Simulation summary

r2SCAN gives TlCu3Se2 (C2/m) a net magnetization of 0.00 μB/atom. r2SCAN+rVV10 predicts that Li2MnN2 (I-4, tetragonal) has a maximum local magnetic moment of 2.80 Bohr magnetons, a volume magnetization μ0M of 0.22 T and an energy by which FM order is favored over the best competing order of -177 meV per magnetic atom. r2SCAN+rVV10 predicts that RbK2GaBi2 (Ibam, orthorhombic) has a formation enthalpy of -0.42 eV per atom. HSE06 gives Ag4SiO4 (P42/n) a calculated minimum vertical gap between the valence and conduction bands of 2.40 eV. r2SCAN+D4 gives CPNF2 (Pmn21) a theoretical density of 1.93 g/cm^3 and a formation energy with respect to competing phases of 605 meV atom⁻¹. Measurements on NaI (Fm-3m) find a band gap of 5.9 eV (300 K, Tl-activated scintillator). PBE gives NaI (Fm-3m, cubic) a calculated minimum vertical gap between the valence and conduction bands of 3.57 eV. HSEsol predicts that Cu2PdCl4 (P1, triclinic) (spin polarization neglected) has a calculated bandgap of 1.54 eV. r2SCAN+U+rVV10 gives Cs2PbCrCl6 (C2/c, monoclinic) an atomic volume of 30.3 Å³/atom. r2SCAN predicts that TaPtSi (Pnma) has a formation enthalpy of -0.76 eV per atom. r2SCAN+U gives Zn2FeO4 (C2/c, monoclinic) a theoretical density of 5.61 g/cm^3 and a formation energy with respect to competing phases of 60 meV atom⁻¹. r2SCAN gives FeZrF6 (Fm-3m) a theoretical density of 3.22 g/cm^3, a formation energy with respect to competing phases of 26 meV atom⁻¹ and an E_coh per atom of 5.34 eV per atom. RPBE gives Hf2Pd3 (P4/mmm, tetragonal) (compare: mixture) a V_RPBE of 18.88 Å³/atom and a ΔEf (RPBE) of -0.647 eV per atom.